When a neutral Br interstitial (Brᵢ) in CsAlBr₄ (space group No. 62) (24-atom simulation cell) is calculated with PBE+D4, the net spin moment of the cell is 1 μB and the largest spin moment on one atom is 0.440 μB. When a Ga-on-Zn substitution (Ga_Zn) (next to 3 Se and 1 Te) in Zn₂HgSeTe₂ (space group No. 156) (1/8 substitution) is calculated with PBE0 (remark: doubtful), the net spin moment of the cell is 0.500 μB and the largest spin moment on one atom is 0.141 μB. We ran PBEsol on an As-on-S substitution (As_S) (next to 2 Hg and 2 Mn) in MnHg₂S₃ (space group No. 119) (1/12 substitution) (remark: doubtful) and found that its net spin moment of the cell is 0.157 μB and its largest spin moment on one atom is 3.725 μB. When a Fe-on-Ga substitution (Fe_Ga) (site 1 of 4) in InGa₄AlP₆ (space group No. 156) (1/12 substitution) is calculated with optB88-vdW (remark: doubtful: the moment doesn't fit the electron count, so bands are partly filled on this k-mesh), the net spin moment of the cell is 4.058 μB and the largest spin moment on one atom is 3.230 μB. When a Sn-on-As substitution (Sn_As) in K₂AgAs (space group No. 63) (dopant: Sn, 25%) is calculated with TPSS, the net spin moment of the cell is 1 μB and the largest spin moment on one atom is 0.341 μB. We ran PBEsol on a neutral Si vacancy (V_Si) in ZrSiO₄ (space group No. 216) (24-atom simulation cell) and found that its net spin moment of the cell is 2 μB and its largest spin moment on one atom is 0.529 μB. When a vanadium-on-Sn substitution (site 1 of 2) in ordered Sn₀.₇₅Ge₀.₂₅O₂ (space group No. 12) (1/12 substitution) is calculated with PBEsol, the net spin moment of the cell is 0.952 μB and the largest spin moment on one atom is 0.720 μB. When a neutral H vacancy in NaOH (space group Pbcm) (24-atom cell) is calculated with PBEsol+D3(BJ), the net spin moment of the cell is 1 μB and the largest spin moment on one atom is 0.808 μB.